formula  symmetry  case  functional  remark  result
Cu3AsS4  I-42m  Mo on As's site, in the growth that favours it most  r²SCAN with HSE06 band edges  -  formation energy with Fermi level in mid gap 1.11 eV
Si2ON2  Cmc21  silicon interstitial (Si_i), defect formation energy minimized over growth conditions  r²SCAN with HSE06 band edges  -  formation energy with Fermi level at valence band top (charge -2) 15.65 eV; formation energy with Fermi level at valence band top (charge -3) 22.59 eV; formation energy with Fermi level at valence band top (charge -4) 29.10 eV
Cu2HgSiTeS3  Cm  lanthanum-for-mercury substitution (La_Hg), defect formation energy minimized over growth conditions  r²SCAN with HSE06 band edges  further charges may be stable  formation energy with Fermi level in mid gap 0.60 eV
Cu0.2Ag1.8ZnSnS4  I-42m  random substitutional alloy  HSE06  -  theoretical band gap 1.27 eV
Co3InSnS2  R-3m  In vacancy, in the growth that favours it most  r²SCAN with HSE06 band edges  -  formation energy with Fermi level in mid gap 2.59 eV
ullmannite-type IrSbSe  P213  antimony vacancy defect (v_Sb)  r²SCAN with HSE06 band edges  further charges may be stable  zero phonon line (hole capture at charge -1) 1.03 eV; relaxation energy (hole capture at charge -1) 0.07 eV; emission peak if radiative (hole capture at charge -1) 0.97 eV; emission width at 300 K (hole capture at charge -1) 0.14 eV
Ni2In-type MnPtGa(10-11) surface  -  Mn termination above Ga and, on the other side, Ga termination above Pt  r²SCAN  -  mean surface energy 1.55 J/m²; mean tensile surface stress averaged over directions 1.8 N/m
Sr2Ti3O8  C2/m  F on O's site, site 8j at 0.1 0.22 0.89, in the growth that favours it most  r²SCAN with HSE06 band edges  further charges may be stable  formation energy with Fermi level in mid gap -1.34 eV
Cd4TeSe3  P-43m  neutral cadmium vacancy defect (v_Cd), Cd-rich  r²SCAN+rVV10  -  defect formation energy 3.28 eV
Ba5SrO6  C2/m  -  r²SCAN  -  nearest neighbours (Sr–O) 2.65 Å; nearest neighbours (Ba–O) 2.71 Å
Rh2O3(II)-type Fe2O3(100) surface  Pbcn  O termination above Fe  r²SCAN+U  -  outer atoms move out from slab middle (O) -0.07 Å
Cs2KVF6(11-20) surface  R-3m  2 F termination above Cs2KVF2, from the bulk band edges  HSE06  -  electron affinity 2.01 eV
CsAu3Se2(0001) surface  P-3m1  half a layer of Cs termination above Se  r²SCAN+rVV10  -  tensile surface stress averaged over directions 0.1 N/m
4H-SiC  P63mc  copper-for-carbon substitution (Cu_C), Wyckoff position 2a (0, 0, 0.19)  r²SCAN with HSE06 band edges  further charges may be stable  transition level above valence band (0/-1) 2.69 eV; transition level below conduction band (0/-1) 0.45 eV; transition level above valence band (-1/-2) 3.09 eV; transition level below conduction band (-1/-2) 0.05 eV
Laves phase Mg2Cu3Si(0001) surface  -  3 Cu termination above Mg and, on the other side, Mg termination above Si  r²SCAN  -  mean surface energy 1.51 J/m²; mean tensile surface stress averaged over directions 1.2 N/m
Yb2O2Se  P-3m1  -  r²SCAN  -  energy of formation -2.99 eV/atom